DFT results

Within r²SCAN+U, CuO8P2Pb2 (space group #12) is found to have a mean Bader basin volume (Pb) of 21.7 Å³, a mean Bader basin volume (Cu) of 13.2 Å³, a mean Bader basin volume (P) of 2.8 Å³ and a mean Bader basin volume (O) of 15.4 Å³.